First-principles data

Formula; Symmetry; System; Theory; Surface energy [J/m²]
AgSn₄; P4/nbm; (101) face, 8.8 Å thick film; PBEsol; 0.54
AgCuZn2; I-4m2; (100) surface, 7.4 Å film; PET-MAD-S 1.6 (machine-learned potential); 1.24